With PBEsol, we obtain for orthorhombic SrPtGa2Si (Fmm2) a calculated electronic band gap of 0.00 eV.
Calculations on a W dopant on a Ti site in monoclinic TiNi2ZnAl4 (C2/m) (1 out of 4) with PBEsol yield a DOS near E_F (about ±0.4 eV) of 0.347 states/eV per atom.
With PBEsol, we obtain for Ti2V2AlN3 (P63/mmc) a DOS near E_F (about ±0.4 eV) of 0.525 states/eV per atom.
Calculations on a Te dopant on a Se site in orthorhombic Sc4Sb3Se (Pmm2) (1 out of 4) with r2SCAN yield a DOS near E_F (about ±0.4 eV) of 0.376 states/eV per atom.
Calculations on a Ga dopant on a Co site in cubic VCo3 (Pm-3m) (1 out of 24) with r2SCAN yield a substitutional energy of -0.41 eV.
Calculations on a (100)-oriented orthorhombic CaPtAl surface (Pnma) (t_film = 7.1 Å) with PBEsol yield a DOS near E_F (about ±0.2 eV) of 0.698 states/eV per atom.
Calculations on the (0001) surface of ScFe6Ge4 (R-3m) (19.6 Å film) with PBEsol (remark: not the ground state) yield a DOS near E_F (about ±0.2 eV) of 0.968 states/eV per atom, a spin polarization around the Fermi energy of -28.84 % and a largest local spin magnetic moment μ_spin of 2.038 Bohr magnetons.
With r2SCAN, we obtain for neutral antisite Ca on the Ga sublattice (site 2 of 3) in tetragonal Ca2Cu3ZnGa4 (P-4m2) (30-atom supercell) a DOS near E_F (about ±0.4 eV) of 0.396 states/eV per atom.